| compound | space group | theory | V/N [Å3/atom] |
|---|---|---|---|
| ScSnSbO₆ | P312 | DFT-r2SCAN | 12 |